Simulation summary

compound	space group	case	experimental value	method	remark	result
Pb7Se4Te3	Immm	neutral Se vacancy (site 1 of 2), 28-atom cell	-	HSE06	-	calculated maximum bandgap in the neighbourhood of the Fermi energy 0.211 eV; calculated energy gap between occupied and unoccupied states 0.101 eV
palmierite-type Ba3Nb2O8	#166	silicon atom occupying an oxygen lattice site (2-fold site), 1 in every 32 substituted	-	HISS	-	calculated maximum bandgap in the neighbourhood of the Fermi energy 2.465 eV; calculated energy gap between occupied and unoccupied states 2.465 eV; total spin moment m_s of the cell 2 Bohr magnetons; maximum local spin moment 0.684 Bohr magnetons
KNaSn2Cl6	R3	neutral Sn vacancy (3-fold site), 30-atom cell	-	HSE06	-	calculated maximum bandgap in the neighbourhood of the Fermi energy 2.922 eV; calculated energy gap between occupied and unoccupied states 2.922 eV
willemite-II Si3N4	-	-	Si3N4 (amorphous): band gap = 5.0 eV (298 K)	HSE06	-	calculated maximum bandgap in the neighbourhood of the Fermi energy 5.582 eV; calculated energy gap between occupied and unoccupied states 5.582 eV
beta-Ga2O3	C2/m	Ta substituting for Ga (4-fold site), 1 in 16	undoped Ga2O3 (C2/m): band gap = 4.9 eV (bulk)	HSE06	doubtful: the cell isn't fully relaxed	calculated maximum bandgap in the neighbourhood of the Fermi energy 3.666 eV; calculated energy gap between occupied and unoccupied states 0.000 eV; total spin moment m_s of the cell 0.500 Bohr magnetons; maximum local spin moment 0.312 Bohr magnetons
Ca3STe2	#164	neutral lithium interstitial, supercell of 24 atoms	-	r2SCAN50	doubtful: the k-mesh, or the interpolation on it, may be too coarse	calculated maximum bandgap in the neighbourhood of the Fermi energy 3.502 eV
Y3TaO7	#63	-	-	r2SCAN+D3(BJ)-ATM	-	calculated maximum bandgap in the neighbourhood of the Fermi energy 4.065 eV; calculated energy gap between occupied and unoccupied states 4.065 eV
Ga4P3As	R3m	-	GaP0.75As0.25 (alloy, F-43m): band gap = 2.12 eV (300 K, indirect, single-crystal epitaxial film, optical measurement)	GW (G0W0@r2SCAN)	-	calculated maximum bandgap in the neighbourhood of the Fermi energy 1.806 eV; calculated energy gap between occupied and unoccupied states 1.806 eV
HP2-SiS2	-	ruthenium atom occupying a silicon lattice site (site 1 of 3), 1 in every 12 substituted	-	HSE06	-	calculated maximum bandgap in the neighbourhood of the Fermi energy 1.824 eV; calculated energy gap between occupied and unoccupied states 1.824 eV
thortveitite (Sc2Si2O7)	-	yttrium atom occupying a scandium lattice site, 1 in every 6 substituted	-	HSE06	-	calculated maximum bandgap in the neighbourhood of the Fermi energy 6.472 eV; calculated energy gap between occupied and unoccupied states 6.472 eV
ordered MoS0.5SeTe0.5	#156	chlorine atom occupying a selenium lattice site (site 1 of 2), 12.5% Cl substitution	-	LDA	-	calculated maximum bandgap in the neighbourhood of the Fermi energy 0.316 eV; calculated energy gap between occupied and unoccupied states 0.000 eV
ordered BaSe1.5S0.5	#1	-	-	PBE0	-	calculated maximum bandgap in the neighbourhood of the Fermi energy 2.665 eV; calculated energy gap between occupied and unoccupied states 2.665 eV
ordered Mg0.25Zn0.75S0.5Se0.5	#156	silver atom occupying a zinc lattice site (site 4 of 6), 1 in every 18 substituted	-	DD-RSH-CAM	-	calculated maximum bandgap in the neighbourhood of the Fermi energy 2.330 eV; calculated energy gap between occupied and unoccupied states 0.000 eV
CaSn2S5	#59	neutral calcium-site vacancy, supercell of 32 atoms	-	GW (G0W0@r2SCAN)	doubtful	calculated maximum bandgap in the neighbourhood of the Fermi energy 1.037 eV
PbCdSn2Se4	#2	neutral copper interstitial, supercell of 32 atoms	-	GAM	-	calculated maximum bandgap in the neighbourhood of the Fermi energy 0.527 eV; calculated energy gap between occupied and unoccupied states 0.000 eV
α-P3N5	#15	-	P3N5 (amorphous): optical gap = 5.1 eV (film, approximate value)	MS2	-	calculated maximum bandgap in the neighbourhood of the Fermi energy 4.126 eV; calculated energy gap between occupied and unoccupied states 4.126 eV